Calculated properties

crystal, symmetry, case, theory, remark, result, lab value
In₃GaSe₂S₂, R3m, at 1.5 GPa, HSE06+D3(BJ), -, lowest optical phonon at the zone centre (negative if imaginary) 29.12 cm⁻¹, -
NiTe₂ (nickel ditelluride), Pnnm, -, DFT-r2SCAN, -, lowest optical phonon at the zone centre (negative if imaginary) 65.07 cm⁻¹, -
Mg₂H₂O₃, P3̄m1, -, PET-OMAD-S+D3(BJ) (machine-learned potential), -, lowest optical phonon at the zone centre (negative if imaginary) 136.5 cm⁻¹, -
Sc₂Ni₂Ge, Immm, -, DFT-HSE06, -, lowest optical phonon at the zone centre (negative if imaginary) 120.2 cm⁻¹, -
AgCuAl₄, P3m1, -, EAM (force field), -, lowest optical phonon at the zone centre (negative if imaginary) 55.97 cm⁻¹, -
La2W4SiGe3C2, I4mm, +0.8% uniaxial strain along [110], PET-MAD-S 1.6 (machine-learned potential), -, lowest optical phonon at the zone centre (negative if imaginary) 86.89 cm⁻¹, -
Si4GeSn3, Pmm2, +1.6% biaxial strain in the (010) plane, DFT-PBEsol, -, lowest optical phonon at the zone centre (negative if imaginary) 62.64 cm⁻¹, -
YTi₂Mn₃, P4/mmm, -, DFT-r2SCAN, doubtful, lowest optical phonon at the zone centre (negative if imaginary) 69.82 cm⁻¹, -
Sc₂NiSb, Amm2, on the lattice of Sc2NiAs, DFT-PBEsol, -, lowest optical phonon at the zone centre (negative if imaginary) 109.5 cm⁻¹, -
Rh2O3(II)-type indium oxide, -, +1.5% biaxial strain in the (010) plane, DFT-HSE06, -, lowest optical phonon at the zone centre (negative if imaginary) 96.23 cm⁻¹, -
KNa₂PO₃S, Cm, -, DFT-r2SCAN, -, lowest optical phonon at the zone centre (negative if imaginary) 85.31 cm⁻¹; mean electronic relative permittivity 2.644; long-wavelength refractive index (mean over directions) 1.626, -
In3Ga2AsSb4, R3m, -2.25% uniaxial strain along [0001], DFT-PBEsol, -, lowest optical phonon at the zone centre (negative if imaginary) 25.06 cm⁻¹, -
Ta4Au, I4/m, -, DFT-PBEsol, -, lowest optical phonon at the zone centre (negative if imaginary) 101.1 cm⁻¹, -
HfGe2, Cmcm, -0.75% biaxial strain in the (001) plane, DFT-r2SCAN, -, lowest optical phonon at the zone centre (negative if imaginary) 74.61 cm⁻¹, -
Ba₂ScTaO₆, I4/m, on the lattice of Sr2ScTaO6, DFT-r2SCAN, -, lowest optical phonon at the zone centre (negative if imaginary) 82.66 cm⁻¹; mean electronic relative permittivity 4.585; long-wavelength refractive index (mean over directions) 2.141; birefringence (extraordinary less ordinary index) -0.008, -
SrGa₂Bi, P4/mmm, -, PET-MAD-S 1.6 (machine-learned potential), -, lowest optical phonon at the zone centre (negative if imaginary) -57.26 cm⁻¹, -
Sr₂BiSb₂, Immm, -, DFT-HSE06, -, lowest optical phonon at the zone centre (negative if imaginary) 49.44 cm⁻¹, -
TiV₂Rh₉, P3̄m1, -, DFT-PBEsol, -, lowest optical phonon at the zone centre (negative if imaginary) 105.5 cm⁻¹, -
RbNaZn₂P₂, P3̄m1, -, DFT-PBEsol, -, lowest optical phonon at the zone centre (negative if imaginary) 60.60 cm⁻¹, -
SrMgPtGe2, I-4m2, +0.75% biaxial strain in the (001) plane, DFT-HSE06, -, lowest optical phonon at the zone centre (negative if imaginary) 71.14 cm⁻¹, -
ordered Mg₀.₅Zn₀.₅Se, P4̄m2, -, DFT-PBEsol, -, lowest optical phonon at the zone centre (negative if imaginary) 70.07 cm⁻¹; mean lattice thermal conductivity at 300 K 12.57 W/(m K); lattice thermal conductivity across the c axis at 300 K 13.29 W/(m K); lattice thermal conductivity along the c axis at 300 K 11.13 W/(m K); mean lattice thermal conductivity at 300 K with a single isotope of each element 13.17 W/(m K), -
Sr₂CdSb₂, Cmc2₁, "+1% uniaxial strain along [001], other dimensions held", PET-MAD-S 1.6 (machine-learned potential), -, lowest optical phonon at the zone centre (negative if imaginary) 50.03 cm⁻¹, -
chalcopyrite copper aluminum disulfide, I4̄2d, +3% uniaxial strain along [001], DFT-PBEsol, -, lowest optical phonon at the zone centre (negative if imaginary) 83.23 cm⁻¹; mean electronic relative permittivity 6.945; long-wavelength refractive index (mean over directions) 2.635; birefringence (extraordinary less ordinary index) 0.033, "unstrained CuAlS2 (chalcopyrite, I-42d): refractive index 2.4"
La₂MnCoSi₆, Amm2, -0.75% biaxial strain in the (001) plane, MACE-MPA-0 (machine-learned potential), -, lowest optical phonon at the zone centre (negative if imaginary) 94.38 cm⁻¹, -
half-Heusler VRuSb, F4̄3m, -, DFT-PBEsol, -, lowest optical phonon at the zone centre (negative if imaginary) 194.4 cm⁻¹; mean lattice thermal conductivity at 300 K 15.33 W/(m K); mean lattice thermal conductivity at 300 K with a single isotope of each element 15.70 W/(m K), -
YOH, R3̄m, -, DFT-PBEsol, -, lowest optical phonon at the zone centre (negative if imaginary) 130.9 cm⁻¹; mean electronic relative permittivity 4.839; long-wavelength refractive index (mean over directions) 2.200; birefringence (extraordinary less ordinary index) -0.071, -
Ru₃Rh₂Al₅, P2/m, -, DFT-PBEsol, -, lowest optical phonon at the zone centre (negative if imaginary) 134.6 cm⁻¹; electron-phonon coupling constant λ 0.247; electrons' mean free path at 300 K 13.46 nm, -
Al2LaCu, F-43m, -, MACE-MPA-0 (machine-learned potential), -, lowest optical phonon at the zone centre (negative if imaginary) 73.89 cm⁻¹, -
Cs₂CoS₂F, P3̄m1, "+2.25% uniaxial strain along [0001], other dimensions held", DFT-r2SCAN, -, lowest optical phonon at the zone centre (negative if imaginary) 45.76 cm⁻¹; mean electronic relative permittivity 6.758; long-wavelength refractive index (mean over directions) 2.599, -
Sr2ScNbO6, C2/m, +3.6% shear strain between [001] and [010], DFT-PBEsol, -, lowest optical phonon at the zone centre (negative if imaginary) 18.85 cm⁻¹; mean electronic relative permittivity 4.991; long-wavelength refractive index (mean over directions) 2.234, -
ordered CdS₀.₈Se₀.₂, R3m, at 8 GPa, B3LYP, -, lowest optical phonon at the zone centre (negative if imaginary) 21.35 cm⁻¹, -
Hf₂SiC, P6₃/mmc, on the lattice of Hf2SiN, DFT-HSE06, -, lowest optical phonon at the zone centre (negative if imaginary) 70.35 cm⁻¹, -